Calculated properties

We ran r²SCAN+D3(BJ) on hexagonal NaIBr2(11-20) (space group P6_3/mmc) (film thickness 6.9 Å) and found that its VBM depth below vacuum is 6.05 eV.
Experimentally, GaP (F-43m) has an ionisation energy of 6.01 eV. When a (001)-oriented surface of tetragonal GaP (gallium phosphide) (space group P4_2/mnm) (film thickness 5.8 Å) is calculated with DFT-r2SCAN, the VBM depth below vacuum is 5.52 eV.
We ran r²SCAN+D3(BJ) on a two-dimensional crystal of monoclinic SnZrBr6 (space group C2/m) (2L) and found that its VBM depth below vacuum is 6.42 eV.
We ran PBEsol+SOC on rhombohedral La2CoAlO6(11-20) (space group R-3) (film thickness 5.4 Å) (remark: doubtful) and found that its VBM depth below vacuum is 4.95 eV.
We ran HISS on a neutral Te-on-Bi antisite (Te_Bi) in a sheet of SiBiTe3 (30-site supercell) and found that its VBM depth below vacuum is 4.54 eV.
We ran DFT-HSE06 on orthorhombic Ag2S3(100) (space group Fdd2) (film thickness 9.0 Å) and found that its VBM depth below vacuum is 6.14 eV.
We ran DFT-PBEsol on a sheet of Ge2SeTe (under +0.75% of biaxial strain in its plane) (remark: doubtful) and found that its VBM depth below vacuum is 4.29 eV.
We ran DFT (LDA) on orthorhombic MgZn2S3(010) (space group Imm2) (film thickness 5.8 Å) and found that its VBM depth below vacuum is 6.64 eV.
When the (100) surface of InAl2Sb3 (space group C2) (6.7 Å film) is calculated with DFT-HSE06, the VBM depth below vacuum is 5.16 eV.
When orthorhombic Li3BrI2(010) (space group Imm2) (film thickness 13.1 Å) is calculated with r²SCAN+rVV10, the VBM depth below vacuum is 6.97 eV.
We ran PBEsol+D3(BJ) on tetragonal In2GaP2As(100) (space group I-4m2) (film thickness 8.2 Å) and found that its VBM depth below vacuum is 5.03 eV.
When orthorhombic MgLaNO(100) (space group Pca2_1) (film thickness 8.5 Å) is calculated with DFT-PBEsol, the VBM depth below vacuum is 3.57 eV.
When monoclinic Ag2HgGeS3Se(010) (space group Cm) (film thickness 11.9 Å) is calculated with DFT-PBEsol, the VBM depth below vacuum is 5.94 eV.
When CaF2 (Fm-3m) is measured, the ionisation energy is 11.96 eV (printed as work function, counted from valence band top). When a (311)-oriented surface of cubic CaF2 (calcium fluoride) (space group Fm-3m) (film thickness 8.2 Å) is calculated with DFT (LDA), the VBM depth below vacuum is 7.36 eV.
When a two-dimensional crystal of monoclinic PdTeO3 (space group P2_1/m) (1 layer thick) is calculated with HISS+SOC, the VBM depth below vacuum is 6.29 eV.
When monoclinic Hg3Zn2Te5(100) (space group C2) (film thickness 20.0 Å) is calculated with vdW-DF3-opt2, the VBM depth below vacuum is 5.34 eV.
When monoclinic YWN3(010) (space group C2/m) (film thickness 3.6 Å) is calculated with HSE12s, the VBM depth below vacuum is 5.77 eV.
We ran DFT-r2SCAN on orthorhombic perovskite sodium iron trifluoride(001) (film thickness 8.1 Å) and found that its VBM depth below vacuum is 3.71 eV.
We ran HSEsol on a (11-20) film of Cs2KI3 (about 10 Å thick ({110} on the underlying cubic axes)) and found that its VBM depth below vacuum is 5.93 eV.
When the (100) surface of ScIn4N5 (space group I4/m) (3.6 Å film) is calculated with DFT-HSE06 (remark: doubtful), the VBM depth below vacuum is 4.64 eV.
When tetragonal TiGeO4(100) (space group I-4m2) (film thickness 7.4 Å) is calculated with DFT-r2SCAN, the VBM depth below vacuum is 7.59 eV.
When a sheet of Mg2Ga2S2Se3 (space group P-3m1) (2 layers) is calculated with HISS, the VBM depth below vacuum is 5.66 eV.
We ran r²SCAN+D3(BJ)-ATM on monoclinic Mg2ZnN2(100) (space group C2/m) (film thickness 4.6 Å) and found that its VBM depth below vacuum is 4.08 eV.
We ran DFT-HSE06 on monoclinic Ca2RhF8(100) (space group C2/m) (film thickness 9.0 Å) and found that its VBM depth below vacuum is 7.23 eV.